Calculated properties

Q: What does WC give for Rb2AlGaSiGe [Cm] (remark: doubtful: it includes the strain energy of another functional's geometry)?
A: The ΔH_mix relative to Rb₂Ga₂SiGe (P-6m2) and Rb₂Al₂SiGe (P-6m2) is 1.459 meV per atom.